- bare TiN(100), reaction [C6H6N]* + WOCl4 → Cl* + [C6H6N]WOCl3 at a full inhibitor layer of aniline (bound by aniline → C6H6N* + ½ H2; 4.5 per nm²), 1.78 nm² cell, gas at 10 Pa: transition-state theory on r2SCAN+rVV10 (remark: not checked against measurements; from a constrained structure, not a true saddle; in the adsorbed product the ligand only bridges to the surface; other bonds change too; the top may be a constrained point on the way into the layer; with estimated vibrations) log10 of the back-reaction rate constant in s⁻¹ at 400 °C 4.0
- hydroxylated (0001) surface of wurtzite ZnO with 5.6 bridging OH groups per nm², reaction HfCl4 → HfCl3* + Cl* at a full inhibitor layer of aniline (bound by aniline + OH* → C6H6N* + H2O; 4.9 per nm²), less one molecule per cell,, 1.44 nm² cell, gas at 10 Pa: transition-state theory on rev-vdW-DF2//r2SCAN+rVV10 (remark: not checked against measurements; a product has no bond to the surface, and might desorb; a surface atom is drawn up, over an unknown barrier; from a constrained structure, not a true saddle; other bonds change too; the polar slab has an unscreened field; the top may be a constrained point on the way into the layer; with estimated vibrations) log10 of the back-reaction rate constant in s⁻¹ at 250 °C -7.3
- Mo (110), bare, reaction C12H28NSi* → CH2* + C11H26NSi* at a full inhibitor layer of (dimethylamino)dimethyl(octyl)silane (bound by SiMe2(nOct)(NMe2) → SiC12H28N* + ½ H2; 2.6 per nm²), 1.54 nm² cell: transition-state theory on rev-vdW-DF2//r2SCAN+rVV10 (remark: r2SCAN+rVV10 missed its lab check on layers' densities and losses; an unconfirmed saddle; the products may lie far above their lowest places; with estimated vibrations) log10 of the back-reaction rate constant in s⁻¹ at 250 °C 7.7
- Cu (111), bare, reaction Hf(NMe2)4 → C8H23HfN4* + H* (by C-H scission; Hf(NMe2)4 = tetrakis(dimethylamido)hafnium) at a full inhibitor layer of butanoic acid (bound by nPrCOOH → C4H7O2* + ½ H2; 6.1 per nm²), less one molecule per cell,, 1.48 nm² cell, gas at 10 Pa: transition-state theory on optB88-vdW//r2SCAN+rVV10 (remark: not checked against measurements; a product has no bond to the surface, and might desorb; an unconfirmed saddle; the inhibitors move aside, over an unknown barrier; with estimated vibrations) log10 of the back-reaction rate constant in s⁻¹ at 250 °C 3.2